A neutral missing N atom (site 6 of 8) in In₄GaAl₃N₈ [Cm] (32-atom supercell) was studied in SCAN+rVV10 (remark: doubtful), where its net spin magnetisation per cell equals 0.242 Bohr magnetons and its largest local spin magnetic moment μ_spin equals 0.030 Bohr magnetons.